First-principles data

We ran MN15 on In3GaP2Sb2 (C2) and found that its calculated band gap is 1.74 eV.
When W3CrSi2C6 (P3m1) is calculated with PBEsol+DMFT, the calculated band gap is 0.00 eV.
When Sc3MoSn2N2 (P3m1) is calculated with WC, the calculated band gap is 0.00 eV.
We ran r²SCAN on GaAl2P3 (P3m1) (under uniaxial strain of -1.6% in the [0001] direction) and found that its calculated band gap is 1.77 eV.
When PtPd2Cu (Cmmm) is calculated with LDA, the calculated band gap is 0.00 eV.
We ran rVV10 on Mo3SSe4Te (Cm) (under biaxial strain of -1.2% in the (100) plane) and found that its calculated band gap is 0.75 eV.
We ran r2SCAN+D3(BJ) on Pt3TeS2Se3 (Cm) (under uniaxial strain of -3% in the [010] direction) (remark: doubtful: the gap is so narrow that the bands may be crossed or inverted) and found that its calculated band gap is 0.13 eV.
We ran HSE on AgAu2TeSe3Br (Cm) (remark: doubtful: it relaxed to a cell whose proportions differ from the given one's by over 8%) and found that its calculated band gap is 1.73 eV.